Computed values

Crystal  System  Functional  Remark  Result
methylated amorphous SiO2 (a model of SiOCH), with 2.8 Si-CH3 and 1.4 OH per nm²  tetrakis(dimethylamido)hafnium adsorbed on a full inhibitor layer of acetic acid (bound by AcOH + OH* → C2H3O2* + H2O; 0.7 per nm²), 1.45 nm² cell, gas at 10 Pa  transition-state theory on HSE06-D3(BJ)//r²SCAN+rVV10  not checked against measurements; one patch of a glass that a learned potential made; the slab may have a lower form; with estimated vibrations  log10(θ) at adsorption-desorption equilibrium for the intact molecule, 250 °C, reactions ignored -7.1
clean Ru(0001)  (2,4-dimethylpentadienyl)(ethylcyclopentadienyl)ruthenium adsorbed on a full inhibitor layer of trimethoxy(propyl)silane (bound by Si(nPr)(OMe)3 → SiC6H15O3* + ½ H2; 1.9 per nm²), less one molecule per cell,, cell footprint 1.57 nm², gas pressure set to 10 Pa  transition-state theory on optB88-vdW//r²SCAN+rVV10  not checked against measurements; with estimated vibrations  log10(θ) at adsorption-desorption equilibrium for the intact molecule, 250 °C, reactions ignored -1.2
amorphous Si3N4 with 4.3 NH2 and 4.3 NH per nm²  Mo(CO)6 adsorbed on a full inhibitor layer of 2,2,6,6-tetramethyl-3,5-heptanedione (enol) (bound by Hthd + NH2* → C11H19O2* + NH3; 1.7 per nm²), less one molecule per cell,, 1.16 nm² cell, gas at 10 Pa  transition-state theory on ωB97M-V//r²SCAN+rVV10  not checked against measurements; one patch of a glass that a learned potential made; the reference layer relaxed to a lower form; the slab has a lower form; with estimated vibrations  log10(θ) at adsorption-desorption equilibrium for the intact molecule, 250 °C, reactions ignored -6.2
clean (100)-oriented TiN surface  MoO2Br2 adsorbed on a full inhibitor layer of bis(dimethylamino)dimethylsilane (bound by SiMe2(NMe2)2 → SiC4H12N* + C2H6N*; 1.1 per nm²), less one molecule per cell,, cell footprint 1.78 nm², gas pressure set to 10 Pa  transition-state theory on r²SCAN+rVV10  not checked against measurements; its electronic state is in doubt; with estimated vibrations  log10(θ) at adsorption-desorption equilibrium for the intact molecule, 400 °C, reactions ignored 0.0